crystal & system & functional & remark & result \\
\hline
AlP:Si (F-43m, N_Si = 7.6×10²⁰ cm⁻³, 3.12% of P sites) & periodic array of neutral dopants, at the undoped r2SCAN lattice, site symmetry -43m, no spin-orbit coupling & HSE06 on r2SCAN geometries & not checked against measurements; another form is close in energy, and other methods may prefer it; its carriers are neither clearly free nor bound; the valence band edge is ill-defined & doping-induced energy shift of the lowest VBM sublevel, minority spin -0.243 eV; minority-spin spectral weight of the lowest level of the split valence band edge 48 %; doping-induced shift of the second-lowest level of the split valence band edge (minority spin) 0.461 eV; minority-spin spectral weight carried by the second-lowest level arising from the splitting of the valence band maximum (VBM) 51 % \\
Tl-substituted Si3Ge (P-4m2, 4.17% of the Si sublattice, dopant concentration 1.5×10²¹ cm⁻³) & ordered alloy, periodic array of neutral dopants, site beside 2 Si and 2 Ge, at the undoped r2SCAN lattice, site symmetry mm2, no spin-orbit coupling & TASK on r2SCAN geometries & not checked against measurements; another form is close in energy, and other methods may prefer it & dopant-induced energy shift of the lowest-lying state split from the valence-band edge -0.894 eV; spectral weight carried by the lowest component of the split valence band maximum 9 %; energy of the second-lowest VBM-derived level in the doped crystal relative to the undoped VBM 0.319 eV; spectral weight w of the second-lowest-lying state split from the VB edge 41 %; third-lowest valence band edge sublevel shift on doping 0.407 eV; spectral weight of level 3 (third-lowest in energy) of the split valence band edge 39 % \\
BP (F-43m) with 6.25% of the P atoms replaced by Ge (2.7×10²¹ cm⁻³) & periodic array of neutral dopants, at the undoped r2SCAN lattice, no spin-orbit coupling & LAK on r2SCAN geometries & not checked against measurements & dopant-induced energy shift of the lowest-lying state split from the valence-band edge -1.292 eV; spectral weight carried by the lowest component of the split valence band maximum 9 %; energy of the second-lowest VBM-derived level in the doped crystal relative to the undoped VBM 0.333 eV; spectral weight w of the second-lowest-lying state split from the VB edge 89 % \\
P63mc 4H-SiC with 1.56% substitution of Si by In (7.6×10²⁰ cm⁻³) & periodic array of neutral dopants, site beside 4 C (hexagonal), at the undoped r2SCAN lattice, site symmetry 3m, no spin-orbit coupling & TASK on r2SCAN geometries & not checked against measurements; another form is close in energy, and other methods may prefer it; its carriers are neither clearly free nor bound; the valence band edge is ill-defined & doping-induced energy shift of the lowest VBM sublevel, minority spin -0.208 eV; minority-spin spectral weight of the lowest level of the split valence band edge 39 %; doping-induced shift of the second-lowest level of the split valence band edge (minority spin) 0.180 eV; minority-spin spectral weight carried by the second-lowest level arising from the splitting of the valence band maximum (VBM) 59 % \\
MgZnO2 (Pmc21) with Sn on 3.12% of the Zn sites (6.6×10²⁰ cm⁻³) & ordered alloy, periodic array of neutral dopants, at the undoped r2SCAN lattice, no spin-orbit coupling & LAK on r2SCAN geometries & not checked against measurements & dopant-induced energy shift of the lowest-lying state split from the valence-band edge -0.226 eV; spectral weight carried by the lowest component of the split valence band maximum 7 %; energy of the second-lowest VBM-derived level in the doped crystal relative to the undoped VBM -0.027 eV; spectral weight w of the second-lowest-lying state split from the VB edge 31 %; third-lowest valence band edge sublevel shift on doping 0.016 eV; spectral weight of level 3 (third-lowest in energy) of the split valence band edge 57 % \\
3C-SiC (F-43m) at a substitutional Cd doping level of 7.6×10²⁰/cm³ (1.56% of Si sites) & periodic array of neutral dopants, at the undoped r2SCAN lattice, no spin-orbit coupling & TASK on r2SCAN geometries & not checked against measurements; the valence band edge is ill-defined & energy of the lowest majority-spin VBM-derived level relative to the undoped VBM -0.165 eV; spectral weight (SW) of the lowest-energy majority-spin level arising from VBM splitting 62 %; ΔE_VBM (doped − undoped, 2nd-lowest sublevel, maj. spin) 0.274 eV; majority-spin spectral weight of the second-lowest level of the split valence band edge 34 % \\
As-doped GaN (P63mc, 6.25% of N sites substituted, 2.7×10²¹ cm⁻³) & periodic array of neutral dopants, at the undoped r2SCAN lattice, no spin-orbit coupling & LAK on r2SCAN geometries & not checked against measurements; the valence band edge is ill-defined & dopant-induced energy shift of the lowest-lying state split from the valence-band edge -0.228 eV; spectral weight carried by the lowest component of the split valence band maximum 61 %; energy of the second-lowest VBM-derived level in the doped crystal relative to the undoped VBM 1.181 eV; spectral weight w of the second-lowest-lying state split from the VB edge 29 % \\
vanadium-doped R3m InGaZnO4 with a dopant concentration of 1.4×10²¹ cm⁻³ (11.1% of the zinc sites) & crystal with Ga and Zn in separate layers, periodic array of neutral dopants, at the undoped r2SCAN lattice, no spin-orbit coupling & TASK on r2SCAN geometries & not checked against measurements & energy of the lowest majority-spin VBM-derived level relative to the undoped VBM -0.199 eV; spectral weight (SW) of the lowest-energy majority-spin level arising from VBM splitting 70 %; ΔE_VBM (doped − undoped, 2nd-lowest sublevel, maj. spin) 4.070 eV; majority-spin spectral weight of the second-lowest level of the split valence band edge 15 % \\
CdTe (F-43m) with Sb on 6.25% of the Te sites (9.0×10²⁰ cm⁻³) & periodic array of neutral dopants, at the undoped r2SCAN+rVV10 lattice, no spin-orbit coupling & HSE06 on r2SCAN geometries & not checked against measurements & dopant-induced energy shift of the lowest-lying state split from the valence-band edge -0.461 eV; spectral weight carried by the lowest component of the split valence band maximum 14 %; energy of the second-lowest VBM-derived level in the doped crystal relative to the undoped VBM 0.237 eV; spectral weight w of the second-lowest-lying state split from the VB edge 84 % \\
cubic BN (F-43m) doped with Zn on 3.12% of the B sites (2.7×10²¹ cm⁻³) & periodic array of neutral dopants, at the undoped r2SCAN lattice, no spin-orbit coupling & TASK on r2SCAN geometries & not checked against measurements; its carriers are neither clearly free nor bound; the valence band edge is ill-defined & doping-induced energy shift of the lowest VBM sublevel, minority spin -0.621 eV; minority-spin spectral weight of the lowest level of the split valence band edge 38 %; doping-induced shift of the second-lowest level of the split valence band edge (minority spin) 0.507 eV; minority-spin spectral weight carried by the second-lowest level arising from the splitting of the valence band maximum (VBM) 57 % \\
hexagonal GaN (P63mc) in which P substitutes for 1.39% of the N (dopant concentration 6.1×10²⁰ cm⁻³) & periodic array of neutral dopants, at the undoped r2SCAN lattice, no spin-orbit coupling & r2SCAN & not checked against measurements & dopant-induced energy shift of the lowest-lying state split from the valence-band edge -0.149 eV; spectral weight carried by the lowest component of the split valence band maximum 31 %; energy of the second-lowest VBM-derived level in the doped crystal relative to the undoped VBM 0.146 eV; spectral weight w of the second-lowest-lying state split from the VB edge 64 % \\
β-Ga2O3 (C2/m) with As on 4.17% of the Ga sites (1.6×10²¹ cm⁻³) & periodic array of neutral dopants, site beside 6 O, at the undoped r2SCAN lattice, site symmetry m, no spin-orbit coupling & LAK on r2SCAN geometries & not checked against measurements; another form is close in energy, and other methods may prefer it & dopant-induced energy shift of the lowest-lying state split from the valence-band edge -0.069 eV; spectral weight carried by the lowest component of the split valence band maximum 16 %; energy of the second-lowest VBM-derived level in the doped crystal relative to the undoped VBM -0.028 eV; spectral weight w of the second-lowest-lying state split from the VB edge 77 % \\